crystal  space group  case  theory  result
WAu4  I4/m, no. 87  -1% [100] uniaxial strain  EAM (force field)  elastic strain energy 0.253 meV/atom; uniaxial tensile stress (negative in compression) -0.454 GPa
bismuth bromide  P2_1/c, no. 14  -0.5% [010] uniaxial strain  vdW-DF2  elastic strain energy 0.052 meV/atom; uniaxial tensile stress (negative in compression) -0.097 GPa
CaSiP2O8  C2/c, no. 15  -1.2% [001] uniaxial strain  PBEsol  elastic strain energy 0.745 meV/atom; uniaxial tensile stress (negative in compression) -1.615 GPa
RhPtNiGa  F-43m, no. 216  +0.75% (110) biaxial strain  PET-OMat-S (machine-learned potential)  elastic strain energy 1.413 meV/atom; average in-plane stress (tensile positive) 2.194 GPa